Calculated properties

compound; system; functional; remark; ⁶⁷Zn C_Q [MHz]
a-In-Zn-O (cation ratio In:Zn = 1:2); "Zn atom (bonded to 4 O; 2.52 Å from the defect) at interstitial H (charge +1; as a hydroxyl; nearest metals Zn at 2.5 Å, In at 2.6 Å, Zn at 2.6 Å, Zn at 2.6 Å and In at 3.0 Å)"; LAK on r²SCAN geometries; "such values missed their lab check; a learned potential made the glass; includes a lasting rearrangement of the glass"; 27.0